Q: What does mBEEF give for Zr substituting for Nb in NbMoRuC (P-6m2) (1 in 8)?
A: The N(E) within ~0.4 eV of EF is 0.596 states/eV per atom.

Q: What does DFT-r2SCAN give for a thin film exposing the (10-10) face of NbP3Ta2 (film thickness ca. 10 Å, Miller–Bravais indices {11-20} in the hexagonal parent, W substitution at the outermost Ta positions)?
A: The N(E) within ~0.2 eV of EF is 0.573 states/eV per atom.

Q: What does HSEsol give for HgSSn(0 1 0) surface (P2_1/m) (11.9-Å-thick slab)?
A: The calculated Eg is 0.22 eV.

Task: estimate the r2SCAN+rVV10 result for bismuth substituting for nickel in HfNi2Si2 (I4/mmm) (1 out of 10).
Answer: N(E) within ~0.4 eV of EF 0.388 states/eV per atom

Q: What does DFT-r2SCAN give for a neutral missing silver atom in AgKO2 (Pmmm) (32-atom host supercell, chemical potentials taken from the elemental phases)?
A: The ΔEf is 4.10 eV.

Task: estimate the SevenNet-0+D3(BJ) (machine-learned potential) result for K2SrZn2S4 (C2/m).
Answer: heat of formation -1.35 eV per atom

Task: estimate the DFT-HSE06 result for a neutral missing thallium atom in S3SeTaTl3 (R3m) (32-atom host supercell, chemical potentials taken from the elemental phases) (remark: doubtful: it includes the strain energy of another functional's geometry).
Answer: ΔEf 2.18 eV

Q: What does optB88-vdW give for a (100) film of SrCuO2 (about 9 Å thick, with Zn for the outermost Cu)?
A: The net magnetic moment μ is 0.00 μB/atom.